Calculated properties

We ran rev-vdW-DF2//r2SCAN+rVV10 on HCHO adsorbed on α-quartz SiO2(0001) with 9.7 geminal silanols per nm² (coverage 0.70 per nm², intact) (remark: the same calculation in r2SCAN+rVV10 missed its lab check; at best metastable, as a reacted form is lower in r2SCAN+rVV10) and found that its adsorbate binding energy Eb (more negative = stronger binding) is -0.32 eV.
When MeSH adsorbed on Si(100)-(2×1), with one H on each dimer atom (intact molecule, surface coverage 0.85 nm^-2) is calculated with ωB97M-V//r2SCAN+rVV10 (remark: not checked against measurements), the adsorbate binding energy Eb (more negative = stronger binding) is -0.33 eV.